DFT results

- AuPb [P21/m], on the lattice of AuSn: rMS-RPBEl density of states within about 0.2 eV of the Fermi level 0.366 states/eV per atom, mean Fermi velocity 9.791 10⁵ m/s
- Cs$_2$InCl$_5$ [#123], -1% [100] uniaxial strain: MN12-SX calculated band gap 3.8 eV
- La2YAg [I4/mmm]: DFT-PBEsol calculated band gap 0.0 eV
- Y2PdMn3Ga4 [P-4m2]: AM05 density of states within about 0.2 eV of the Fermi level 0.746 states/eV per atom, spin polarisation near the Fermi level -16.72 %, largest spin moment on one atom 3.393 μB
- Pb$_3$Be$_2$S$_5$ [#139]: MACE-MPA-0 (machine-learned potential) (remark: doubtful: it relaxed to a cell whose proportions differ from the given one's by over 8%; without LO-TO splitting) highest zone-center phonon frequency 759 cm-1
- Y$_2$SeO$_5$ [#39]: DFT-PBEsol (remark: doubtful: it includes the strain energy of another functional's geometry) formation energy -2.6 eV/atom
- Cu3Au-type Sc$_3$In: DFT-PBEsol density of states within about 0.2 eV of the Fermi level 1.855 states/eV per atom, mean Fermi velocity 1.668 10⁵ m/s, shear modulus (Hill average) 36.10 GPa, Young's modulus (Hill average) 91.78 GPa, elastic constant C11 102.0 GPa, elastic constant C12 49.28 GPa
- Rb$_2$LaBiTe$_4$ [#10], under 1 GPa pressure: DFT-PBEsol transverse speed of sound in a polycrystal 1.653 km/s, elastic Debye temperature 164.0 K
- In$_2$ZrCl$_6$ [#162], under 1.5 GPa pressure: DFT (LDA) volume 26 Å³/atom
- Na3Ag3Bi2 [R-3m]: evGW@r²SCAN calculated band gap 0.4 eV
- Cs$_3$SbF$_6$ [#146]: DFT-HSE06 calculated band gap 5.8 eV
- Mn$_5$Si$_2$Al [#139]: rVV10 bulk modulus 206 GPa
- Pd3S [Cmcm], +1% biaxial strain in the (010) plane: r²SCAN-L density of states within about 0.2 eV of the Fermi level 0.408 states/eV per atom
- AlFeNi$_2$C [#123]: DFT-PBEsol formation energy -0.3 eV/atom
- ZrTiFe$_7$ [#8]: DFT-PBEsol density 7.812 g/cm³, mean distance to the nearest neighbour 2.396 Å, lattice constant a 4.586 Å, lattice constant b 8.304 Å, lattice constant c 6.325 Å, β of the conventional cell 110.7 °
- Sn$_3$Pb$_3$Se$_5$Te [#99]: DFT-PBEsol formation energy -0.4 eV/atom
- Ag$_5$Pd$_3$Al [#44], (010)-plane biaxial strain: +1.2%: DFT-PBEsol density of states within about 0.2 eV of the Fermi level 0.309 states/eV per atom, energy relative to the unstrained cell 2.615 meV/atom, mean in-plane stress, positive in tension 2.363 GPa
- NbNi$_5$ [#216], under 3 GPa pressure: DFT-PBEsol density of states within about 0.2 eV of the Fermi level 0.744 states/eV per atom
- Ga4SbN3 [P63mc]: GFN1-xTB (tight binding) elastic constant C44 32.40 GPa, Poisson's ratio (Hill average) 0.315, longitudinal speed of sound in a polycrystal 4.628 km/s, transverse speed of sound in a polycrystal 2.405 km/s, elastic Debye temperature 317.4 K
- TiPdSi [#129]: DFT-r2SCAN calculated band gap 0.0 eV
- Hf$_2$SnS$_2$Se$_4$ [#156], under 2 GPa pressure: PET-OMat-S+D3(BJ) (machine-learned potential) volume 23 Å³/atom
- SnTiS$_3$Te [#156]: r²SCAN+rVV10 density 4.631 g/cm³, mean distance to the nearest neighbour 2.576 Å, lattice constant a 3.632 Å, lattice constant c 12.25 Å, mean distance from the Ti site to its 6 nearest neighbours 2.479 Å
- Zn2GeTiP4 [I-4]: DFT-r2SCAN formation energy -0.4 eV/atom
- Ti$_2$Co$_3$Cu [#166]: AM05 net magnetic moment 0.3 μB/atom